DFT results

According to DFT-PBEsol, Co substituting for Ni in IrRhNi2Al4 [P4/mmm] (1 in 8) has a substitutional energy of 0.14 eV.
At the r2SCAN+D3(BJ)+SOC level, In2Ga4Te5Se [Cm, #8] shows a reciprocal of the direction-averaged inverse hole effective mass of 0.349 m_e.
At the DFT-r2SCAN level, an ultrathin sheet of Ge6SnSe8 [R-3, #148] (2 ML) shows an ionization potential (IP) of 5.55 eV.
According to DFT-PBEsol, Ba2CaGeTe4 [P2/m, #10] has an effective mass of electrons of 0.40 m_e.
According to TM, a neutral Hf vacancy in Hf2Sn3S10 [P-3m1] (45-atom cell, from the pure elements) (remark: doubtful: it includes the strain energy of another functional's geometry) has a formation energy E_f of 7.10 eV.
At the r2SCAN+rVV10 level, the (101) surface of Hf4IrAs [P4/mcc, #124] (d_slab = 4.2 Å) shows a workfunction of 3.89 eV.
At the DFT-r2SCAN level, a (11-20) surface slab of MgIr2Zn6 (~7 Å slab cut parallel to {10-10} of the hexagonal parent structure, with Ag occupying the outermost Zn sites) shows a density of states within about 0.2 eV of the Fermi energy of 0.378 states/eV per atom.
According to DFT-HSE06, Co4B6O13 [I-43m, #217] (remark: not the ground state) has a calculated maximum gap around the Fermi energy of 4.654 eV, a calculated E_LUMO − E_HOMO of 4.654 eV and a highest spin magnetic moment among all atomic sites of 2.629 μB.
According to MACE-MPA-0 (machine-learned potential), the (101) surface of TaAu [P4/mmm, #123] (d_slab = 11.8 Å) has a specific surface energy of 1.71 J/m2.
According to DFT-HSE06, a Te_{Br} center (4-fold site) in CsBr3 [Pnma, #62] (1 of 24 replaced) has a lattice volume change on a per-atom basis of 3.810 %.
According to DFT-PBEsol, SrGeF6 [R-3m, #166] (remark: without LO-TO splitting) has a highest phonon wavenumber at q = 0 (without LO–TO splitting) of 633 cm⁻¹.
At the DFT-HSE06 level, a Sb_{Ga} center in hexagonal GaN (1 of 18 replaced) shows a calculated maximum gap around the Fermi energy of 1.992 eV and a calculated E_LUMO − E_HOMO of 1.992 eV. As measured, undoped GaN (P63mc) has a band gap of 3.39 eV (300 K).
According to HISS, the (11-20) surface of Hg3ZnSe2Te2 [R3m, #160] (d_slab = 11.0 Å) has an EA of 4.33 eV.
According to DFT-r2SCAN, Ni4RhAl5 [P4/mmm, #123] has a density of states within about 0.4 eV of the Fermi energy of 0.402 states/eV per atom.
According to WC, InGa2AlAs4 [C2/m] (remark: doubtful) has a density of states within about 0.4 eV of the Fermi energy of 0.385 states/eV per atom.
According to DFT-r2SCAN, a Sn_{Pd} center in CsCl-type PdAl (dopant: Sn, 3.12%) has a density of states within about 0.4 eV of the Fermi energy of 0.292 states/eV per atom.